Simulation summary

compound; symmetry; method; incompressibility [GPa]
Co3Rh2; R-3m; SevenNet-l3i5 (machine-learned potential); 219
MgBaSe2O8; R-3; MACE-MPA-0 (machine-learned potential); 42
rock salt ScP; -; r²SCAN; 102
HgCd2ZnTe4; P-42m; MACE-MPA-0 (machine-learned potential); 37
PtCo2Ti; P4/mmm; GGA-PBEsol; 253
Ni8PtPd2CoB4; Cm; SevenNet-l3i5 (machine-learned potential); 216
NaLi2Au3C6; R32; GGA-PBEsol; 38
InCuPd2; P3m1; GGA-PBEsol; 139